With r2SCAN, we obtain for CaInSeS (space group R3m) (in the CaYSeS lattice) a mean distance to the nearest neighbour of 2.825 Å and a mean distance from the In site to its 6 nearest neighbours of 2.869 Å. Calculations on ordered In$_{0.5}$Al$_{0.5}$Sb (space group P4/mmm) with HSE06 (remark: doubtful) yield a mean Fermi velocity of 10.31 10⁵ m/s. Calculations on CdInGaSe2Te2 (space group C2) with LDA yield a calculated smallest direct gap of 0.787 eV. With rVV10, we obtain for SbSe$_{2}$S$_{3}$F (space group P1) a volume of 24.9 Å³/atom. Calculations on KLiBe2Sb2 (space group P-3m1) with mBEEF yield a volume of 22.0 Å³/atom. Calculations on In$_{4}$NP$_{3}$ (space group Pmm2) with r2SCAN yield a lowest optical phonon at the zone centre (negative if imaginary) of 61.53 cm⁻¹. With PET-MAD-S 1.6 (machine-learned potential), we obtain for Ca$_{3}$Zn$_{2}$P$_{4}$ (space group C2/m) a volume of 20.3 Å³/atom. Calculations on Sr$_{3}$Ga$_{2}$SnSi (space group Imm2) with PBEsol (remark: without LO-TO splitting) yield a highest zone-center phonon of 274 cm-1. With PBEsol, we obtain for Ba$_{2}$Zn$_{2}$SiGa (space group P-6m2) a volume of 26.6 Å³/atom. With PBEsol, we obtain for CsKS (space group R-3m) (in the CsRbS lattice) a calculated smallest direct gap of 2.246 eV. Calculations on LaGa$_{2}$Si$_{2}$ (space group P-3m1) with HSEsol+SOC yield a calculated band gap of 0.00 eV. With PBEsol, we obtain for FeB-type TiSi (space group Pnma) (+1% biaxial strain in the (001) plane) a volume of 14.7 Å³/atom.